Computed values

Crystal	Symmetry	System	Theory	Result
ScHf2Sb	Cmcm	-	DFT (PBEsol)	shear modulus 47 GPa; Young's modulus 120 GPa
GeNbTe6	C2/m	-	r2SCAN+D4	magnetic moment 0.00 μB per atom
B2 O6 Rb1 Ta1	Pmn2₁	start: r²SCAN	G0W0@r2SCAN	least direct gap by G0W0 from r2SCAN 6.56 eV; excess of the least direct gap over the band gap by G0W0 from r2SCAN 0.35 eV
Sm3OSF5	Pm	-	r2SCAN meta-GGA	density 6.62 g/cm³; energy above competing phases -2 meV/atom
As₄Se₃ (tetraarsenic triselenide)	Pnma	-	r2SCAN+rVV10	density 4.49 g/cm³; energy above competing phases 20 meV/atom; cohesive energy 2.99 eV/atom
1:2 ordered perovskite barium calcium niobate	-	-	HSE06 hybrid DFT	computed band gap 4.31 eV
Ca4 Sb3	I-43d	-	r2SCAN+rVV10	volume 29.9 Å³ per atom
As4 Ga4 Hg1 Se1	R3m	-	HSE06+D3	magnetic moment 0.00 μB per atom